First-principles data

gaseous Mo(C2H4)(CO)3 (name: tricarbonyl(ethylene)molybdenum) was studied in binary-encounter-Bethe (BEB) theory on Hartree-Fock orbitals with an ωB97M-V threshold (remark: not checked against measurements; Hartree-Fock's electronic state may differ from DFT's), where its total electron-impact ionization cross section at 8 eV equals 0.0735 Å², its total electron-impact ionization cross section at 10 eV equals 0.893 Å², its total electron-impact ionization cross section at 12 eV equals 1.88 Å², its total electron-impact ionization cross section at 15 eV equals 3.38 Å², its total electron-impact ionization cross section at 20 eV equals 6.53 Å² and its total electron-impact ionization cross section at 30 eV equals 12.1 Å².